When sodium lanthanum yttrium telluride (Na3LaY2Te6) [C2/m, No. 12] is calculated with r2SCAN+rVV10 shifted to the HSE06 gap, the static index of refraction (electronic only) is 2.58, the ion-clamped dielectric constant is 6.68, the index of refraction at 589 nm is 2.90, the optical birefringence (λ → ∞) is 0.149, the birefringence at 589 nm is 0.259 and the photon energy at which the direct absorption coefficient reaches 1 μm⁻¹ is 2.80 eV. When Sr4Y2Fe6O15 [Fmm2] is calculated with r2SCAN+U shifted to the HSE06 gap, the static index of refraction (electronic only) is 2.20, the ion-clamped dielectric constant is 4.84, the index of refraction at 589 nm is 2.23, the optical birefringence (λ → ∞) is 0.153, the birefringence at 589 nm is 0.154 and the photon energy at which the direct absorption coefficient reaches 1 μm⁻¹ is 1.54 eV. We ran r2SCAN shifted to the HSE06 gap+SOC on sodium gallium uranium oxide (NaGaUO5) [C2/c, No. 15] and found that its static index of refraction (electronic only) is 1.91, its ion-clamped dielectric constant is 3.65, its index of refraction at 589 nm is 1.96, its optical birefringence (λ → ∞) is 0.035, its birefringence at 589 nm is 0.046 and its Abbe number (ν_d) is 24. We ran r2SCAN shifted to the HSE06 gap on K2Al2As2O7 [P-3m1, No. 164] and found that its static index of refraction (electronic only) is 1.66, its ion-clamped dielectric constant is 2.77, its index of refraction at 589 nm is 1.69, its optical birefringence (λ → ∞) is 0.052, its birefringence at 589 nm is 0.058 and its Abbe number (ν_d) is 39. We ran r2SCAN shifted to the HSE06 gap on palladium zirconium fluoride (PdZrF6) [R-3, No. 148] and found that its static index of refraction (electronic only) is 1.55, its ion-clamped dielectric constant is 2.42, its index of refraction at 589 nm is 1.57, its optical birefringence (λ → ∞) is 0.016, its birefringence at 589 nm is 0.018 and its Abbe number (ν_d) is 41. We ran r2SCAN+rVV10 shifted to the HSE06 gap on C8H18O12U [P-1, No. 2] and found that its static index of refraction (electronic only) is 1.59, its ion-clamped dielectric constant is 2.52, its index of refraction at 589 nm is 1.60, its optical birefringence (λ → ∞) is 0.078, its birefringence at 589 nm is 0.081 and its Abbe number (ν_d) is 54. We ran r2SCAN+rVV10 shifted to the HSE06 gap on antifluorite Rb2Te [Fm-3m, No. 225] and found that its static index of refraction (electronic only) is 1.87, its ion-clamped dielectric constant is 3.48, its index of refraction at 589 nm is 1.99, its Abbe number (ν_d) is 8.4, its photon energy at which the direct absorption coefficient reaches 1 μm⁻¹ is 2.94 eV and its calculated onset–gap separation (E_onset − E_gap) is 0.23 eV. When lithium strontium ruthenium oxide (LiSr3RuO6) [R-3c, No. 167] is calculated with r2SCAN shifted to the HSE06 gap, the static index of refraction (electronic only) is 2.12, the ion-clamped dielectric constant is 4.47, the index of refraction at 589 nm is 2.24, the optical birefringence (λ → ∞) is 0.044, the birefringence at 589 nm is 0.071 and the Abbe number (ν_d) is 8.9. When bismuth gold sulfide (BiAuS2) [R-3m, No. 166] is calculated with r2SCAN shifted to the HSE06 gap+SOC, the static index of refraction (electronic only) is 3.10, the ion-clamped dielectric constant is 9.58, the index of refraction at 589 nm is 4.05, the optical birefringence (λ → ∞) is 0.273, the birefringence at 589 nm is 0.322 and the photon energy at which the direct absorption coefficient reaches 1 μm⁻¹ is 1.76 eV. When sodium thallium uranium bromide (NaTlUBr6) [P-31c, No. 163] is calculated with r2SCAN+U shifted to the HSE06 gap, the static index of refraction (electronic only) is 1.82, the ion-clamped dielectric constant is 3.32, the index of refraction at 589 nm is 1.87, the optical birefringence (λ → ∞) is 0.000, the birefringence at 589 nm is 0.000 and the Abbe number (ν_d) is 19. When MgSeF6 [P21/c] is calculated with r2SCAN shifted to the HSE06 gap, the static index of refraction (electronic only) is 1.64, the ion-clamped dielectric constant is 2.68, the index of refraction at 589 nm is 1.67, the optical birefringence (λ → ∞) is 0.002, the birefringence at 589 nm is 0.002 and the Abbe number (ν_d) is 32. We ran r2SCAN shifted to the HSE06 gap on BiMg2O2(PO4) [Pnma] and found that its static index of refraction (electronic only) is 1.83, its ion-clamped dielectric constant is 3.37, its index of refraction at 589 nm is 1.87, its optical birefringence (λ → ∞) is 0.063, its birefringence at 589 nm is 0.072 and its Abbe number (ν_d) is 37. We ran r2SCAN+rVV10 shifted to the HSE06 gap on Fr2PoBr6 [Fm-3m] and found that its static index of refraction (electronic only) is 2.11, its ion-clamped dielectric constant is 4.47, its index of refraction at 589 nm is 2.24, its Abbe number (ν_d) is 11, its photon energy at which the direct absorption coefficient reaches 1 μm⁻¹ is 3.47 eV and its calculated onset–gap separation (E_onset − E_gap) is 0.27 eV. When Ba2UN3 [Cmme] is calculated with r2SCAN shifted to the HSE06 gap, the static index of refraction (electronic only) is 2.95, the ion-clamped dielectric constant is 8.73, the index of refraction at 589 nm is 2.73, the optical birefringence (λ → ∞) is 0.341, the birefringence at 589 nm is 0.217 and the photon energy at which the direct absorption coefficient reaches 1 μm⁻¹ is 1.10 eV. We ran r2SCAN shifted to the HSE06 gap on copper magnesium oxide (Cu2Mg11O13) [C2/m, No. 12] and found that its static index of refraction (electronic only) is 1.80, its ion-clamped dielectric constant is 3.25, its index of refraction at 589 nm is 1.85, its optical birefringence (λ → ∞) is 0.259, its birefringence at 589 nm is 0.342 and its Abbe number (ν_d) is 19. We ran r2SCAN+rVV10 shifted to the HSE06 gap on MnGa2Se4 [P-42m] and found that its static index of refraction (electronic only) is 2.55, its ion-clamped dielectric constant is 6.49, its index of refraction at 589 nm is 2.77, its optical birefringence (λ → ∞) is 0.047, its birefringence at 589 nm is 0.064 and its photon energy at which the direct absorption coefficient reaches 1 μm⁻¹ is 2.01 eV. We ran r2SCAN+rVV10 shifted to the HSE06 gap on C18H4F10N2O [P1, No. 1] and found that its static index of refraction (electronic only) is 2.00, its ion-clamped dielectric constant is 3.99, its index of refraction at 589 nm is 2.51, its optical birefringence (λ → ∞) is 1.025, its birefringence at 589 nm is 2.031 and its photon energy at which the direct absorption coefficient reaches 1 μm⁻¹ is 2.46 eV. We ran r2SCAN shifted to the HSE06 gap+SOC on Cs5I3Br2 [C2/m] and found that its static index of refraction (electronic only) is 1.68, its ion-clamped dielectric constant is 2.81, its index of refraction at 589 nm is 1.71, its optical birefringence (λ → ∞) is 0.002, its birefringence at 589 nm is 0.003 and its Abbe number (ν_d) is 29. We ran r2SCAN shifted to the HSE06 gap on Sr5(PO4)3F [P63/m] and found that its static index of refraction (electronic only) is 1.63, its ion-clamped dielectric constant is 2.67, its index of refraction at 589 nm is 1.65, its optical birefringence (λ → ∞) is 0.000, its birefringence at 589 nm is 0.000 and its Abbe number (ν_d) is 77. When it is measured, the refractive index is 1.63 (hexagonal, single crystal, average index). When AcAgOS [P4/nmm] is calculated with r2SCAN shifted to the HSE06 gap, the static index of refraction (electronic only) is 2.40, the ion-clamped dielectric constant is 5.77, the index of refraction at 589 nm is 2.58, the optical birefringence (λ → ∞) is 0.012, the birefringence at 589 nm is 0.066 and the photon energy at which the direct absorption coefficient reaches 1 μm⁻¹ is 2.23 eV. We ran r2SCAN shifted to the HSE06 gap on cesium rhodium oxide (Cs4RhO5) [I4, No. 79] and found that its static index of refraction (electronic only) is 2.09, its ion-clamped dielectric constant is 4.39, its index of refraction at 589 nm is 2.50, its optical birefringence (λ → ∞) is 0.275, its birefringence at 589 nm is 0.619 and its photon energy at which the direct absorption coefficient reaches 1 μm⁻¹ is 2.16 eV. We ran r2SCAN shifted to the HSE06 gap on LaCm3O4Cl4 [Amm2, No. 38] and found that its static index of refraction (electronic only) is 2.01, its ion-clamped dielectric constant is 4.04, its index of refraction at 589 nm is 2.04, its optical birefringence (λ → ∞) is 0.035, its birefringence at 589 nm is 0.037 and its Abbe number (ν_d) is 46. When rubidium zirconium sulfide (Rb2ZrS3) [Cmcm, No. 63] is calculated with r2SCAN+rVV10 shifted to the HSE06 gap, the static index of refraction (electronic only) is 2.10, the ion-clamped dielectric constant is 4.39, the index of refraction at 589 nm is 2.23, the optical birefringence (λ → ∞) is 0.136, the birefringence at 589 nm is 0.255 and the photon energy at which the direct absorption coefficient reaches 1 μm⁻¹ is 2.64 eV. When strontium bismuth iridium oxide (Sr2BiIrO6) [R-3, No. 148] is calculated with r2SCAN shifted to the HSE06 gap, the static index of refraction (electronic only) is 3.20, the ion-clamped dielectric constant is 10.3, the index of refraction at 589 nm is 1.87, the optical birefringence (λ → ∞) is 0.378, the birefringence at 589 nm is 1.114 and the photon energy at which the direct absorption coefficient reaches 1 μm⁻¹ is 1.36 eV. When Li4SnSb2 [R-3m] is calculated with r2SCAN shifted to the HSE06 gap, the static index of refraction (electronic only) is 4.50, the ion-clamped dielectric constant is 20.2, the index of refraction at 589 nm is 5.08, the optical birefringence (λ → ∞) is 0.463, the birefringence at 589 nm is 0.306 and the photon energy at which the direct absorption coefficient reaches 1 μm⁻¹ is 1.15 eV. When Tl2Ra2Cu2HgO8 [I4mm] is calculated with r2SCAN shifted to the HSE06 gap, the static index of refraction (electronic only) is 2.43, the ion-clamped dielectric constant is 5.88, the index of refraction at 589 nm is 2.55, the optical birefringence (λ → ∞) is 0.138, the birefringence at 589 nm is 0.503 and the photon energy at which the direct absorption coefficient reaches 1 μm⁻¹ is 1.74 eV. When MgMn(SeO4)2 [I-4m2] is calculated with r2SCAN+U shifted to the HSE06 gap, the static index of refraction (electronic only) is 1.81, the ion-clamped dielectric constant is 3.29, the index of refraction at 589 nm is 1.84, the optical birefringence (λ → ∞) is 0.109, the birefringence at 589 nm is 0.113 and the Abbe number (ν_d) is 43. We ran r2SCAN shifted to the HSE06 gap+SOC on BiCdSe2Cl [C2/m, No. 12] and found that its static index of refraction (electronic only) is 3.05, its ion-clamped dielectric constant is 9.29, its index of refraction at 589 nm is 3.93, its optical birefringence (λ → ∞) is 0.517, its birefringence at 589 nm is 1.303 and its photon energy at which the direct absorption coefficient reaches 1 μm⁻¹ is 1.96 eV. When RbK2P [Fm-3m] is calculated with r2SCAN+rVV10 shifted to the HSE06 gap, the static index of refraction (electronic only) is 2.37, the ion-clamped dielectric constant is 5.62, the index of refraction at 589 nm is 2.83, the photon energy at which the direct absorption coefficient reaches 1 μm⁻¹ is 1.88 eV, the calculated onset–gap separation (E_onset − E_gap) is 0.07 eV and the photon energy at which the direct absorption coefficient reaches 10 μm⁻¹ is 2.60 eV. We ran r2SCAN+rVV10 shifted to the HSE06 gap on magnesium mercury selenide (MgHg2Se3) [Imm2, No. 44] and found that its static index of refraction (electronic only) is 2.75, its ion-clamped dielectric constant is 7.59, its index of refraction at 589 nm is 2.91, its optical birefringence (λ → ∞) is 0.068, its birefringence at 589 nm is 0.077 and its photon energy at which the direct absorption coefficient reaches 1 μm⁻¹ is 1.03 eV. We ran r2SCAN+rVV10 shifted to the HSE06 gap on Rb2VSe2S [C2/m] and found that its static index of refraction (electronic only) is 2.15, its ion-clamped dielectric constant is 4.60, its index of refraction at 589 nm is 2.36, its optical birefringence (λ → ∞) is 0.320, its birefringence at 589 nm is 0.523 and its photon energy at which the direct absorption coefficient reaches 1 μm⁻¹ is 2.17 eV. We ran r2SCAN+rVV10 shifted to the HSE06 gap on dysprosium silver telluride (DyAgTe2) [P-42_1m, No. 113] and found that its static index of refraction (electronic only) is 3.09, its ion-clamped dielectric constant is 9.52, its index of refraction at 589 nm is 3.76, its optical birefringence (λ → ∞) is 0.088, its birefringence at 589 nm is 0.083 and its photon energy at which the direct absorption coefficient reaches 1 μm⁻¹ is 1.92 eV.